crystal & symmetry & functional & polarization-averaged long-wavelength refractive index & n_e − n_o \\
\hline
ZnBaOTe & P63mc & GGA-PBEsol & 2.515 & -0.393 \\